DFT results

Task: estimate the HISS result for an As vacancy near the interface of HfO2 on In-terminated InAs(001) (1.9 Å into the InAs from interface 1, the upper cation-terminated (001) face of InAs against HfO2, at a site bonded to 4 In) (remark: one site in one model; one charge is only metastable; not converged with the cell's size; the same calculation in HSE06 missed its lab check).
Answer: +1/0 CTL relative to the InAs VBM 0.96 eV

Q: What does HISS give for H_i near Al₂O₃/In-terminated InAs(001) (0.1 Å into the amorphous Al2O3 from interface 2, the lower cation-terminated (001) face of InAs against Al2O3, bonded to 1 O at charge +1, bonded to 1 O at charge -1) (remark: one site in one model; one charge is only metastable; includes a wider rearrangement of the stack; the H stays a proton, with its electrons on the stack's own atoms; an unsure charge correction; the same calculation in HSE06 missed its lab check)?
A: The +1/-1 CTL relative to the InAs VBM is 0.93 eV.